DFT results

| Formula | System | Theory | Remark | Result |
|---|---|---|---|---|
| the reaction CHC* → CH* + C* on Al-terminated θ-CuAl2(001) | - | optB88-vdW//rev-vdW-DF2 | not checked against measurements; the surface itself rearranges | reaction energy (each species adsorbed separately) -0.64 eV |
| surface reaction SiH4* + F* → SiH3* + HF* on the Si-terminated NbSi2(10-12) surface | - | rev-vdW-DF2 | not checked against measurements | reaction energy (each species adsorbed separately) 0.99 eV |
| reaction Al(EtCp)Cl2* → Al(EtCp)Cl* + Cl* on Al-terminated RuAl(100) | - | optB88-vdW//rev-vdW-DF2 | this method puts whole depositions too far uphill | reaction energy (each species adsorbed separately) 0.36 eV |
| a-SiO2 with an OH site density of 4.1 sites/nm² | reaction [C7H17NO2Si]H* + Hf(NMe2)4 → [C7H17NO2Si]Hf(NMe2)3* + HNMe2 (Hf(NMe2)4 = tetrakis(dimethylamido)hafnium) at a full inhibitor layer of (3-aminopropyl)triethoxysilane (bound by APTES + H* → SiC7H18NO2* + C2H6O; 1.4 per nm²), less one molecule per cell,, 1.45 nm² supercell | ωB97M-V//r2SCAN+rVV10 | not checked against measurements; one patch of a glass that a learned potential made; other bonds change too; the slab has a lower form | reaction energy (from the separated reactants to the adsorbed products) -1.11 eV; reaction energy (from the separated reactants to the separated products) -0.30 eV |
| a-HfO2 with an OH site density of 6.7 sites/nm² | reaction O-[C3H9Si]* + Hf(NMe2)4 → O-Hf(NMe2)3* + [C3H9Si]NMe2 (Hf(NMe2)4 = tetrakis(dimethylamido)hafnium) at a full inhibitor layer of methoxytrimethylsilane (bound by SiMe3(OMe) + H* → SiC3H9* + CH4O; 2.5 per nm²), 1.19 nm² supercell | optB88-vdW//r2SCAN+rVV10 | not checked against measurements; one patch of a glass that a learned potential made; other bonds change too | reaction energy (from the separated reactants to the adsorbed products) -0.54 eV; reaction energy (from the separated reactants to the separated products) -0.29 eV |
| the reaction Al(CH3)3Cl* → Al(CH3)2Cl* + CH3* on Mo(111) | - | optB88-vdW//rev-vdW-DF2 | this method puts whole depositions too far uphill | reaction energy (each species adsorbed separately) -1.36 eV |
| Si2H6* dissociation to SiH3SiH2* + H* on Cl/Rh(111) with 6.0 Cl atoms/nm² | surface cell area 1.01 nm² | RPBE//rev-vdW-DF2 | not checked against measurements; it may split as it lands; a bond is so stretched that an adsorbate may be little more than its pieces; an adsorbed state may be short-lived | reaction energy (each species adsorbed separately) -1.96 eV |
| decomposition of adsorbed Ta(NH3) to adsorbed Ta(NH2) and adsorbed H on the nitrogen-terminated (10-11) face of ε-TaN | - | optB88-vdW//rev-vdW-DF2 | this method puts whole depositions too far uphill | reaction energy (each species adsorbed separately) -1.47 eV |
| a-Si3N4 with 4.3 NH2/nm² and 4.3 NH/nm² | reaction N-H* + SnCl4 → N-SnCl3* + HCl, 1.16 nm² supercell | ωB97M-V//r2SCAN+rVV10 | not checked against measurements; its edge-sharing tetrahedra may be unusually reactive; one patch of a glass that a learned potential made; the slab has a lower form | reaction energy (from the separated reactants to the adsorbed products) -0.81 eV; reaction energy (from the separated reactants to the separated products) -0.45 eV; desorption energy of the gaseous product 0.36 eV |
| dissociation of adsorbed CH3CH2CH2CH into adsorbed CH3CH2CH2C and adsorbed H on the Si-terminated (021) surface of C49-TiSi2 (indexed with a < c < b) | - | rev-vdW-DF2 | not checked against measurements | reaction energy (each species adsorbed separately) -0.30 eV |
| mono-F-terminated Si(100)-(2×1) (one F bonded to each dimer atom) | etch step (*Si)2SiF2 → the surface without it + SiF2(g) (SiF2 leaving; once the site has reacted with 1 F2), 1.18 nm² surface cell | rev-vdW-DF2//r2SCAN+rVV10 | not checked against measurements | reaction energy (to the adsorbed products, before desorption) 2.23 eV |
| a-Si2N2O with NH2, OH and NH surface densities of 1.7, 3.4 and 3.4 nm⁻² | reaction O-H* + Si2H6 → O-SiH3* + SiH4, 1.18 nm² supercell | r2SCAN+rVV10 | not checked against measurements; its edge-sharing tetrahedra may be unusually reactive; one patch of a glass that a learned potential made; the slab has a lower form | reaction energy (from the separated reactants to the adsorbed products) -1.26 eV; reaction energy (from the separated reactants to the separated products) -1.03 eV; desorption energy of the gaseous product 0.24 eV |